{"compound": "InGaZnO₄ in the amorphous phase", "system": "O atom (bonded to 3 In and 1 Zn; 2.67 Å from the defect) at interstitial H (charge +1; as a hydroxyl; nearest metals Zn at 2.2 Å, In at 2.5 Å, In at 2.6 Å, Ga at 2.6 Å and In at 2.7 Å)", "method": "r²SCAN", "remark": "not checked against measurements; a learned potential made the glass; without the cell's charged background, about 0.2 eV higher per unit of positive charge; with the core hole its sign may differ", "ΔEB(O 1s, initial state) with respect to the pristine-film O average [eV]": 0.23, "initial-state O 1s core-level binding energy shift relative to the same atom in the defect-free structure [eV]": 0.12}